Relaxed structures from a DFT study of C at the coincidence interface of Cu(111) with Mo(110)

They can include metastable forms and reference structures, such as a clean host or a free molecule. Learned potentials proposed many of the starting structures, and made any amorphous part.

A periodic cell (CCu120Mo64), relaxed in r2SCAN with the first 36 atoms held:
185
Lattice="0 8.7579 0 -12.641 0 0 0 0.8356 21.565" pbc="T T T"
Mo -6.315 2.21 18.606
Mo -3.156 2.21 18.606
Mo -12.635 2.297 18.583
Mo -9.477 2.297 18.583
Mo -7.895 4.444 18.608
Mo -4.735 4.381 18.596
Mo -1.576 4.444 18.608
Mo -11.056 4.502 18.569
Mo -6.315 6.589 18.606
Mo -3.156 6.589 18.606
Mo -12.635 6.676 18.583
Mo -9.477 6.676 18.583
Mo -7.895 8.823 18.608
Mo -4.735 8.76 18.596
Mo -1.576 8.823 18.608
Mo -11.056 8.881 18.569
Cu -12.337 0.943 20.82
Cu -9.775 0.943 20.82
Cu -4.735 1.408 20.832
Cu -11.056 3.079 20.787
Cu -12.337 5.322 20.82
Cu -9.775 5.322 20.82
Cu -4.735 5.787 20.832
Cu -11.056 7.458 20.787
Cu -7.267 1.236 20.907
Cu -2.204 1.236 20.907
Cu -8.517 3.266 20.888
Cu -0.954 3.266 20.888
Cu -6.01 3.55 20.863
Cu -3.46 3.55 20.863
Cu -7.267 5.615 20.907
Cu -2.204 5.615 20.907
Cu -8.517 7.645 20.888
Cu -0.954 7.645 20.888
Cu -6.01 7.929 20.863
Cu -3.46 7.929 20.863
Cu -12.324 1.739 1.341
Cu -9.787 1.739 1.343
Cu -11.055 3.914 1.327
Cu -12.325 6.118 1.342
Cu -9.786 6.118 1.343
Cu -11.056 8.292 1.326
Cu -7.241 1.839 1.395
Cu -2.23 1.839 1.395
Cu -4.736 1.889 1.381
Cu -8.511 3.974 1.373
Cu -0.959 3.973 1.371
Cu -5.983 4.065 1.393
Cu -3.488 4.064 1.393
Cu -7.239 6.217 1.396
Cu -2.231 6.217 1.396
Cu -4.735 6.266 1.38
Cu -8.511 8.352 1.372
Cu -5.983 8.444 1.39
Cu -3.488 8.444 1.39
Cu -0.959 8.352 1.372
Cu -11.056 1.05 3.398
Cu -8.527 1.075 3.421
Cu -0.943 1.074 3.422
Cu -12.319 3.247 3.403
Cu -9.792 3.247 3.402
Cu -7.258 3.284 3.446
Cu -2.211 3.284 3.448
Cu -11.055 5.431 3.395
Cu -8.524 5.451 3.424
Cu -0.945 5.45 3.425
Cu -12.319 7.624 3.404
Cu -9.792 7.625 3.404
Cu -7.258 7.662 3.442
Cu -2.212 7.661 3.443
Cu -5.994 1.107 3.45
Cu -3.474 1.106 3.451
Cu -4.734 3.298 3.46
Cu -5.992 5.482 3.457
Cu -3.477 5.482 3.459
Cu -4.734 7.675 3.452
Cu -12.307 0.328 5.472
Cu -9.798 0.328 5.472
Cu -7.273 0.359 5.488
Cu -4.73 0.377 5.499
Cu -2.188 0.359 5.489
Cu -11.053 2.515 5.468
Cu -8.538 2.53 5.482
Cu -0.924 2.531 5.482
Cu -6 2.557 5.511
Cu -3.459 2.558 5.511
Cu -12.306 4.709 5.471
Cu -9.798 4.708 5.47
Cu -7.265 4.733 5.505
Cu -4.73 4.748 5.525
Cu -2.195 4.734 5.504
Cu -11.053 6.894 5.471
Cu -8.534 6.907 5.481
Cu -5.998 6.936 5.504
Cu -3.462 6.937 5.505
Cu -0.928 6.908 5.481
Cu -9.811 1.752 7.548
Cu -7.293 1.836 7.545
Cu -2.167 1.833 7.547
Cu -8.553 3.979 7.538
Cu -0.907 3.977 7.54
Cu -12.296 6.131 7.55
Cu -9.806 6.132 7.546
Cu -7.278 6.209 7.547
Cu -2.182 6.206 7.549
Cu -8.554 8.354 7.536
Cu -6.018 8.44 7.529
Cu -3.445 8.437 7.53
Cu -0.908 8.352 7.54
Cu -12.292 1.751 7.551
Cu -4.731 1.879 7.559
Cu -11.051 3.928 7.558
Cu -6.007 4.045 7.574
Cu -3.454 4.043 7.574
Cu -4.731 6.243 7.561
Cu -11.052 8.309 7.565
Cu -4.733 7.783 9.536
Cu -8.525 1.037 9.607
Cu -0.938 1.027 9.613
Cu -6.054 1.317 9.605
Cu -3.405 1.312 9.602
Cu -7.274 3.379 9.621
Cu -2.186 3.369 9.619
Cu -8.518 5.416 9.602
Cu -0.945 5.406 9.608
Cu -3.444 5.65 9.638
Cu -6.017 5.655 9.642
Cu -7.284 7.734 9.596
Cu -2.182 7.725 9.596
Cu -11.05 0.871 9.696
Cu -12.324 3.106 9.656
Cu -9.777 3.113 9.651
Cu -4.729 3.549 9.685
Cu -11.051 5.256 9.68
Cu -12.328 7.482 9.664
Cu -9.777 7.488 9.656
C -4.726 0.495 10.791
Mo -7.901 2.235 11.916
Mo -1.539 2.241 11.919
Mo -11.04 2.299 11.922
Mo -6.305 4.401 11.914
Mo -3.137 4.408 11.913
Mo -12.61 4.469 11.909
Mo -9.472 4.465 11.907
Mo -4.719 6.521 11.912
Mo -7.892 6.617 11.903
Mo -1.547 6.624 11.905
Mo -11.039 6.66 11.92
Mo -12.621 8.841 11.919
Mo -9.459 8.834 11.916
Mo -4.719 2.269 11.991
Mo -6.341 8.767 11.972
Mo -3.104 8.771 11.974
Mo -12.625 2.271 14.133
Mo -9.468 2.268 14.132
Mo -7.886 4.434 14.137
Mo -1.567 4.437 14.135
Mo -11.046 4.466 14.136
Mo -12.626 6.642 14.133
Mo -9.468 6.64 14.135
Mo -6.308 6.601 14.141
Mo -3.146 6.602 14.14
Mo -11.048 8.843 14.128
Mo -6.317 2.226 14.156
Mo -3.136 2.228 14.157
Mo -4.727 4.417 14.16
Mo -7.906 8.812 14.164
Mo -4.727 8.783 14.178
Mo -1.55 8.814 14.165
Mo -4.729 2.22 16.389
Mo -11.049 2.284 16.367
Mo -7.89 2.255 16.39
Mo -1.567 2.258 16.39
Mo -6.308 4.419 16.386
Mo -3.148 4.42 16.386
Mo -12.631 4.465 16.371
Mo -9.467 4.463 16.371
Mo -7.889 6.625 16.385
Mo -4.728 6.598 16.389
Mo -1.569 6.625 16.387
Mo -11.049 6.664 16.371
Mo -12.631 8.844 16.372
Mo -9.466 8.842 16.373
Mo -6.314 8.794 16.393
Mo -3.142 8.795 16.395

A periodic cell (CCu120Mo64), relaxed in r2SCAN with the first 36 atoms held:
185
Lattice="0 8.7579 0 -12.641 0 0 0 0.8356 21.565" pbc="T T T"
Mo -6.315 2.21 18.606
Mo -3.156 2.21 18.606
Mo -12.635 2.297 18.583
Mo -9.477 2.297 18.583
Mo -7.895 4.444 18.608
Mo -4.735 4.381 18.596
Mo -1.576 4.444 18.608
Mo -11.056 4.502 18.569
Mo -6.315 6.589 18.606
Mo -3.156 6.589 18.606
Mo -12.635 6.676 18.583
Mo -9.477 6.676 18.583
Mo -7.895 8.823 18.608
Mo -4.735 8.76 18.596
Mo -1.576 8.823 18.608
Mo -11.056 8.881 18.569
Cu -12.337 0.943 20.82
Cu -9.775 0.943 20.82
Cu -4.735 1.408 20.832
Cu -11.056 3.079 20.787
Cu -12.337 5.322 20.82
Cu -9.775 5.322 20.82
Cu -4.735 5.787 20.832
Cu -11.056 7.458 20.787
Cu -7.267 1.236 20.907
Cu -2.204 1.236 20.907
Cu -8.517 3.266 20.888
Cu -0.954 3.266 20.888
Cu -6.01 3.55 20.863
Cu -3.46 3.55 20.863
Cu -7.267 5.615 20.907
Cu -2.204 5.615 20.907
Cu -8.517 7.645 20.888
Cu -0.954 7.645 20.888
Cu -6.01 7.929 20.863
Cu -3.46 7.929 20.863
Cu -12.325 1.747 1.338
Cu -9.784 1.747 1.339
Cu -11.054 3.922 1.319
Cu -12.326 6.127 1.335
Cu -9.783 6.127 1.337
Cu -11.054 8.301 1.319
Cu -7.237 1.853 1.399
Cu -4.735 1.906 1.388
Cu -2.232 1.852 1.398
Cu -8.507 3.984 1.37
Cu -0.961 3.984 1.369
Cu -5.979 4.081 1.399
Cu -3.489 4.08 1.399
Cu -7.234 6.232 1.397
Cu -2.233 6.232 1.397
Cu -4.734 6.284 1.385
Cu -8.506 8.364 1.369
Cu -0.961 8.364 1.368
Cu -5.979 8.461 1.396
Cu -3.49 8.461 1.396
Cu -11.053 1.062 3.386
Cu -8.519 1.095 3.419
Cu -0.946 1.093 3.421
Cu -12.319 3.261 3.39
Cu -9.788 3.262 3.39
Cu -11.054 5.445 3.378
Cu -8.516 5.476 3.414
Cu -0.949 5.474 3.415
Cu -12.321 7.643 3.388
Cu -9.785 7.644 3.388
Cu -7.247 7.693 3.447
Cu -2.217 7.692 3.448
Cu -5.988 1.139 3.467
Cu -3.476 1.139 3.469
Cu -7.251 3.31 3.451
Cu -4.732 3.331 3.477
Cu -2.214 3.309 3.452
Cu -5.986 5.517 3.467
Cu -3.477 5.517 3.469
Cu -4.732 7.711 3.469
Cu -11.048 2.529 5.442
Cu -12.31 4.732 5.44
Cu -9.786 4.733 5.441
Cu -11.048 6.919 5.432
Cu -12.308 0.35 5.458
Cu -9.788 0.35 5.458
Cu -7.257 0.403 5.508
Cu -4.728 0.428 5.537
Cu -2.198 0.404 5.507
Cu -8.528 2.558 5.475
Cu -5.993 2.609 5.539
Cu -3.462 2.61 5.539
Cu -0.928 2.559 5.474
Cu -7.257 4.776 5.506
Cu -4.727 4.805 5.544
Cu -2.199 4.777 5.505
Cu -8.518 6.943 5.464
Cu -0.937 6.944 5.463
Cu -5.989 6.989 5.532
Cu -3.466 6.99 5.53
Cu -12.297 1.778 7.526
Cu -9.795 1.777 7.525
Cu -11.047 3.958 7.481
Cu -8.533 4.017 7.521
Cu -0.919 4.019 7.522
Cu -12.311 6.182 7.485
Cu -9.781 6.182 7.486
Cu -11.045 8.341 7.527
Cu -8.529 8.398 7.525
Cu -0.923 8.399 7.526
Cu -7.27 1.887 7.568
Cu -4.726 1.946 7.614
Cu -2.183 1.887 7.569
Cu -5.992 4.121 7.599
Cu -3.461 4.121 7.6
Cu -7.261 6.263 7.555
Cu -4.726 6.327 7.612
Cu -2.191 6.265 7.556
Cu -5.994 8.502 7.591
Cu -3.459 8.502 7.593
Cu -11.048 5.425 9.494
Cu -8.498 1.077 9.607
Cu -0.95 1.078 9.607
Cu -12.367 3.143 9.581
Cu -9.723 3.142 9.581
Cu -7.249 3.422 9.626
Cu -2.198 3.423 9.627
Cu -8.486 5.478 9.584
Cu -0.965 5.481 9.584
Cu -12.34 7.557 9.607
Cu -9.752 7.556 9.607
Cu -7.25 7.802 9.616
Cu -2.199 7.803 9.618
Cu -11.045 0.906 9.655
Cu -5.995 1.357 9.687
Cu -3.452 1.359 9.687
Cu -4.723 3.601 9.728
Cu -5.995 5.739 9.689
Cu -3.453 5.739 9.689
Cu -4.724 7.976 9.712
C -11.043 3.975 10.771
Mo -7.868 2.238 11.919
Mo -4.725 2.184 11.947
Mo -1.581 2.239 11.918
Mo -6.306 4.402 11.937
Mo -3.145 4.403 11.937
Mo -7.873 6.615 11.899
Mo -4.724 6.583 11.945
Mo -1.573 6.618 11.903
Mo -11.043 6.717 11.883
Mo -12.628 8.829 11.894
Mo -9.463 8.83 11.895
Mo -6.296 8.772 11.927
Mo -3.155 8.773 11.928
Mo -11.044 2.209 11.968
Mo -9.429 4.466 11.959
Mo -0.019 4.464 11.957
Mo -6.307 2.22 14.145
Mo -3.151 2.22 14.146
Mo -9.458 2.259 14.147
Mo -0.001 2.26 14.145
Mo -4.73 4.404 14.147
Mo -12.631 6.644 14.126
Mo -9.468 6.644 14.126
Mo -6.308 6.606 14.148
Mo -3.149 6.606 14.147
Mo -11.05 8.828 14.141
Mo -7.891 8.809 14.135
Mo -1.568 8.809 14.137
Mo -7.871 4.434 14.164
Mo -1.586 4.434 14.161
Mo -11.049 4.463 14.159
Mo -4.729 8.78 14.155
Mo -7.888 2.242 16.39
Mo -4.729 2.215 16.387
Mo -1.573 2.243 16.39
Mo -11.051 2.28 16.367
Mo -6.312 4.413 16.385
Mo -3.148 4.414 16.386
Mo -12.636 4.463 16.379
Mo -9.465 4.463 16.379
Mo -7.891 6.632 16.386
Mo -4.73 6.593 16.39
Mo -1.57 6.632 16.386
Mo -11.051 6.658 16.368
Mo -12.631 8.837 16.373
Mo -9.47 8.836 16.372
Mo -6.312 8.793 16.385
Mo -3.149 8.794 16.386

A periodic cell (CCu120Mo64), relaxed in r2SCAN with the first 36 atoms held:
185
Lattice="0 8.7579 0 -12.641 0 0 0 0.8356 21.565" pbc="T T T"
Mo -6.315 2.21 18.606
Mo -3.156 2.21 18.606
Mo -12.635 2.297 18.583
Mo -9.477 2.297 18.583
Mo -7.895 4.444 18.608
Mo -4.735 4.381 18.596
Mo -1.576 4.444 18.608
Mo -11.056 4.502 18.569
Mo -6.315 6.589 18.606
Mo -3.156 6.589 18.606
Mo -12.635 6.676 18.583
Mo -9.477 6.676 18.583
Mo -7.895 8.823 18.608
Mo -4.735 8.76 18.596
Mo -1.576 8.823 18.608
Mo -11.056 8.881 18.569
Cu -12.337 0.943 20.82
Cu -9.775 0.943 20.82
Cu -4.735 1.408 20.832
Cu -11.056 3.079 20.787
Cu -12.337 5.322 20.82
Cu -9.775 5.322 20.82
Cu -4.735 5.787 20.832
Cu -11.056 7.458 20.787
Cu -7.267 1.236 20.907
Cu -2.204 1.236 20.907
Cu -8.517 3.266 20.888
Cu -0.954 3.266 20.888
Cu -6.01 3.55 20.863
Cu -3.46 3.55 20.863
Cu -7.267 5.615 20.907
Cu -2.204 5.615 20.907
Cu -8.517 7.645 20.888
Cu -0.954 7.645 20.888
Cu -6.01 7.929 20.863
Cu -3.46 7.929 20.863
Cu -12.339 1.74 1.343
Cu -9.8 1.738 1.341
Cu -11.071 3.914 1.325
Cu -12.34 6.119 1.342
Cu -9.8 6.118 1.341
Cu -11.069 8.293 1.326
Cu -7.254 1.838 1.394
Cu -2.245 1.84 1.395
Cu -4.749 1.889 1.379
Cu -8.526 3.973 1.371
Cu -0.973 3.974 1.372
Cu -5.997 4.066 1.392
Cu -3.502 4.067 1.392
Cu -7.253 6.216 1.396
Cu -2.246 6.219 1.395
Cu -4.749 6.267 1.382
Cu -8.525 8.351 1.373
Cu -5.996 8.443 1.392
Cu -3.503 8.445 1.393
Cu -0.974 8.353 1.372
Cu -11.084 1.05 3.397
Cu -8.553 1.072 3.416
Cu -6.018 1.105 3.45
Cu -0.973 1.075 3.426
Cu -12.349 3.247 3.405
Cu -9.823 3.246 3.397
Cu -7.285 3.284 3.436
Cu -2.238 3.286 3.447
Cu -11.087 5.43 3.393
Cu -8.553 5.453 3.419
Cu -0.975 5.454 3.426
Cu -12.349 7.628 3.402
Cu -9.82 7.622 3.402
Cu -7.283 7.659 3.444
Cu -2.241 7.663 3.449
Cu -3.502 1.108 3.456
Cu -4.758 3.301 3.454
Cu -6.018 5.485 3.458
Cu -3.502 5.488 3.462
Cu -4.761 7.676 3.461
Cu -12.352 0.33 5.475
Cu -9.839 0.327 5.467
Cu -7.307 0.355 5.486
Cu -4.768 0.376 5.511
Cu -2.235 0.358 5.502
Cu -11.099 2.515 5.469
Cu -8.581 2.53 5.462
Cu -0.968 2.53 5.486
Cu -6.036 2.564 5.494
Cu -3.496 2.565 5.508
Cu -12.355 4.709 5.473
Cu -9.848 4.71 5.46
Cu -7.309 4.735 5.49
Cu -2.236 4.737 5.508
Cu -4.766 4.755 5.52
Cu -11.102 6.896 5.466
Cu -8.575 6.905 5.48
Cu -6.036 6.935 5.519
Cu -3.505 6.94 5.523
Cu -0.971 6.91 5.484
Cu -9.868 1.759 7.533
Cu -7.342 1.84 7.505
Cu -4.768 1.887 7.54
Cu -8.63 3.994 7.508
Cu -9.873 6.144 7.531
Cu -0.968 8.344 7.546
Cu -8.601 8.359 7.527
Cu -12.359 1.748 7.564
Cu -2.23 1.821 7.555
Cu -11.125 3.932 7.556
Cu -0.97 3.964 7.551
Cu -6.055 4.063 7.552
Cu -3.507 4.053 7.58
Cu -12.362 6.125 7.556
Cu -7.333 6.207 7.55
Cu -4.78 6.25 7.587
Cu -2.235 6.201 7.557
Cu -11.114 8.311 7.556
Cu -6.05 8.425 7.551
Cu -3.51 8.433 7.569
Cu -6.057 1.203 9.523
Cu -7.418 3.431 9.526
Cu -1.024 0.983 9.63
Cu -8.609 1.066 9.578
Cu -3.507 1.246 9.633
Cu -9.872 3.139 9.632
Cu -2.279 3.319 9.616
Cu -1.022 5.365 9.624
Cu -8.606 5.479 9.592
Cu -9.846 7.527 9.632
Cu -2.27 7.688 9.602
Cu -7.335 7.778 9.597
Cu -11.124 0.879 9.685
Cu -12.41 3.08 9.686
Cu -4.777 3.537 9.667
Cu -11.126 5.263 9.678
Cu -3.522 5.634 9.664
Cu -6.07 5.716 9.67
Cu -12.399 7.464 9.67
Cu -4.771 7.876 9.669
C -6.198 2.654 10.793
Mo -1.531 2.245 11.914
Mo -11.012 2.285 11.926
Mo -3.088 4.4 11.941
Mo -12.591 4.484 11.919
Mo -9.446 4.455 11.908
Mo -7.859 6.622 11.889
Mo -4.697 6.578 11.931
Mo -1.523 6.632 11.903
Mo -11.024 6.67 11.916
Mo -6.273 8.724 11.901
Mo -12.595 8.842 11.918
Mo -9.446 8.844 11.902
Mo -3.101 8.777 11.917
Mo -7.886 2.224 11.951
Mo -4.635 2.185 12.001
Mo -6.287 4.454 11.974
Mo -12.609 2.269 14.13
Mo -7.878 4.436 14.146
Mo -1.545 4.443 14.138
Mo -11.03 4.468 14.13
Mo -12.609 6.65 14.137
Mo -9.447 6.643 14.128
Mo -3.129 6.607 14.144
Mo -11.03 8.839 14.133
Mo -7.869 8.809 14.132
Mo -4.707 8.781 14.146
Mo -1.546 8.813 14.139
Mo -6.29 2.22 14.178
Mo -3.104 2.226 14.183
Mo -9.463 2.263 14.155
Mo -4.7 4.404 14.16
Mo -6.29 6.611 14.152
Mo -7.882 2.249 16.388
Mo -4.712 2.215 16.397
Mo -11.035 2.284 16.367
Mo -1.557 2.254 16.383
Mo -6.298 4.419 16.388
Mo -3.133 4.426 16.396
Mo -12.617 4.466 16.372
Mo -9.456 4.467 16.379
Mo -7.875 6.63 16.381
Mo -4.718 6.598 16.386
Mo -1.557 6.633 16.381
Mo -11.036 6.663 16.367
Mo -12.618 8.846 16.376
Mo -9.457 8.837 16.375
Mo -6.298 8.795 16.388
Mo -3.136 8.791 16.393

A periodic cell (CCu120Mo64), relaxed in r2SCAN with the first 36 atoms held:
185
Lattice="0 8.7579 0 -12.641 0 0 0 0.8356 21.565" pbc="T T T"
Mo -6.315 2.21 18.606
Mo -3.156 2.21 18.606
Mo -12.635 2.297 18.583
Mo -9.477 2.297 18.583
Mo -7.895 4.444 18.608
Mo -4.735 4.381 18.596
Mo -1.576 4.444 18.608
Mo -11.056 4.502 18.569
Mo -6.315 6.589 18.606
Mo -3.156 6.589 18.606
Mo -12.635 6.676 18.583
Mo -9.477 6.676 18.583
Mo -7.895 8.823 18.608
Mo -4.735 8.76 18.596
Mo -1.576 8.823 18.608
Mo -11.056 8.881 18.569
Cu -12.337 0.943 20.82
Cu -9.775 0.943 20.82
Cu -4.735 1.408 20.832
Cu -11.056 3.079 20.787
Cu -12.337 5.322 20.82
Cu -9.775 5.322 20.82
Cu -4.735 5.787 20.832
Cu -11.056 7.458 20.787
Cu -7.267 1.236 20.907
Cu -2.204 1.236 20.907
Cu -8.517 3.266 20.888
Cu -0.954 3.266 20.888
Cu -6.01 3.55 20.863
Cu -3.46 3.55 20.863
Cu -7.267 5.615 20.907
Cu -2.204 5.615 20.907
Cu -8.517 7.645 20.888
Cu -0.954 7.645 20.888
Cu -6.01 7.929 20.863
Cu -3.46 7.929 20.863
Cu -12.313 1.75 1.339
Cu -9.772 1.746 1.336
Cu -11.043 3.923 1.32
Cu -12.313 6.13 1.338
Cu -9.771 6.125 1.336
Cu -11.042 8.301 1.323
Cu -7.22 1.85 1.391
Cu -4.717 1.904 1.387
Cu -2.216 1.853 1.404
Cu -8.493 3.982 1.366
Cu -0.946 3.987 1.373
Cu -5.962 4.081 1.392
Cu -3.471 4.081 1.397
Cu -7.22 6.229 1.391
Cu -2.218 6.234 1.399
Cu -4.717 6.284 1.386
Cu -8.495 8.36 1.368
Cu -0.946 8.366 1.375
Cu -5.965 8.459 1.394
Cu -3.473 8.461 1.4
Cu -11.029 1.065 3.385
Cu -8.493 1.091 3.407
Cu -0.919 1.098 3.429
Cu -12.295 3.266 3.396
Cu -9.763 3.263 3.383
Cu -7.22 3.307 3.434
Cu -11.029 5.448 3.383
Cu -8.49 5.471 3.407
Cu -0.923 5.48 3.422
Cu -12.293 7.644 3.401
Cu -9.763 7.638 3.392
Cu -7.225 7.683 3.441
Cu -5.96 1.134 3.461
Cu -3.448 1.138 3.475
Cu -4.7 3.331 3.468
Cu -2.185 3.313 3.458
Cu -5.957 5.516 3.46
Cu -3.447 5.518 3.469
Cu -4.705 7.711 3.47
Cu -2.187 7.694 3.457
Cu -9.751 0.343 5.446
Cu -11.011 2.539 5.44
Cu -8.483 2.555 5.449
Cu -12.276 4.743 5.449
Cu -9.752 4.733 5.437
Cu -12.266 0.357 5.465
Cu -7.222 0.385 5.49
Cu -4.69 0.425 5.546
Cu -2.157 0.406 5.52
Cu -5.945 2.603 5.516
Cu -3.421 2.611 5.538
Cu -0.889 2.567 5.487
Cu -7.213 4.768 5.485
Cu -4.685 4.805 5.537
Cu -2.159 4.786 5.513
Cu -11.012 6.918 5.459
Cu -8.488 6.926 5.467
Cu -5.953 6.985 5.528
Cu -3.426 6.992 5.533
Cu -0.895 6.952 5.483
Cu -12.239 1.798 7.532
Cu -9.74 1.775 7.479
Cu -7.201 1.872 7.52
Cu -11.014 3.984 7.491
Cu -8.479 4.013 7.487
Cu -0.87 4.034 7.537
Cu -12.256 6.187 7.525
Cu -9.75 6.158 7.523
Cu -7.215 6.239 7.541
Cu -10.993 8.343 7.547
Cu -8.485 8.361 7.513
Cu -0.865 8.413 7.544
Cu -4.666 1.945 7.611
Cu -2.133 1.898 7.578
Cu -5.938 4.105 7.578
Cu -3.407 4.129 7.602
Cu -4.68 6.325 7.607
Cu -2.141 6.281 7.568
Cu -5.951 8.492 7.593
Cu -3.41 8.505 7.604
Cu -8.368 1.024 9.506
Cu -9.743 3.247 9.483
Cu -0.871 1.114 9.605
Cu -12.299 3.198 9.617
Cu -7.181 3.395 9.591
Cu -2.137 3.462 9.639
Cu -11.022 5.333 9.636
Cu -8.448 5.435 9.574
Cu -0.891 5.509 9.594
Cu -9.71 7.499 9.639
Cu -12.266 7.57 9.641
Cu -7.178 7.736 9.608
Cu -2.131 7.837 9.635
Cu -10.999 0.923 9.652
Cu -5.917 1.333 9.672
Cu -3.38 1.379 9.708
Cu -4.663 3.59 9.717
Cu -5.937 5.698 9.668
Cu -3.395 5.757 9.693
Cu -4.662 7.968 9.716
C -9.56 1.826 10.781
Mo -1.579 2.246 11.914
Mo -6.311 4.384 11.918
Mo -3.161 4.403 11.935
Mo -9.482 4.503 11.876
Mo -0.011 4.471 11.902
Mo -7.902 6.6 11.885
Mo -4.736 6.569 11.942
Mo -1.59 6.614 11.907
Mo -11.057 6.662 11.906
Mo -6.314 8.774 11.928
Mo -3.165 8.761 11.937
Mo -0.026 8.84 11.924
Mo -7.871 2.243 11.955
Mo -4.74 2.195 11.953
Mo -11.121 2.292 11.985
Mo -9.464 8.78 11.952
Mo -3.164 2.221 14.144
Mo -7.902 4.432 14.13
Mo -1.584 4.436 14.139
Mo -11.063 4.465 14.128
Mo -9.48 6.631 14.137
Mo -6.324 6.598 14.14
Mo 0 6.641 14.132
Mo -11.071 8.841 14.143
Mo -7.891 8.805 14.148
Mo -4.739 8.778 14.149
Mo -1.584 8.807 14.138
Mo -6.306 2.224 14.167
Mo -9.479 2.266 14.167
Mo -0.026 2.265 14.168
Mo -4.739 4.406 14.152
Mo -3.161 6.598 14.151
Mo -7.893 2.249 16.388
Mo -4.74 2.213 16.387
Mo -1.577 2.247 16.382
Mo -11.062 2.284 16.376
Mo -6.319 4.419 16.39
Mo -3.156 4.413 16.39
Mo -12.639 4.467 16.378
Mo -9.476 4.461 16.373
Mo -7.898 6.624 16.381
Mo -4.739 6.594 16.386
Mo -1.577 6.628 16.381
Mo -11.056 6.658 16.367
Mo -9.477 8.837 16.372
Mo -6.318 8.787 16.393
Mo -3.158 8.793 16.387
Mo -0.002 8.833 16.381
